DFT results

At the G0W0@r2SCAN level, triclinic FePdF5 (space group P-1) (start: r²SCAN) shows a G0W0 quasiparticle band gap (r2SCAN starting point) of 3.77 eV, a minimum spin-conserving direct band gap (r2SCAN+G0W0) of 4.09 eV, an energy separation between spin-up and spin-down conduction band edges from one-shot GW on r2SCAN of 0.28 eV and a quasiparticle spin splitting of the VB edge in r²SCAN-based G_0W_0 of 0.37 eV.